Calculations on La₂Y₂N₃F₃ (Pm) with HSE06@PBE yield a calculated band gap of 3.0 eV. With LDA, we obtain for SnCdS₂ (P-6m2) a calculated band gap of 0.2 eV. With HSE06@PBE, we obtain for cristobalite-type boron arsenate (+3% equibiaxial strain in (110), other strain components zero) a calculated band gap of 6.4 eV. Calculations on Sr₂ZrSnO₆ (P4/mmm) (constrained to the Ba₂ZrSnO₆ lattice) with GGA-PBEsol yield a calculated band gap of 3.4 eV.